Calculated properties

At the r²SCAN level, LaHf2N3 (space group P-3m1) shows a ΔHf of -1.85 eV atom⁻¹.

According to r²SCAN, SrGaGeH (space group P3m1) has a ΔHf of -0.59 eV atom⁻¹.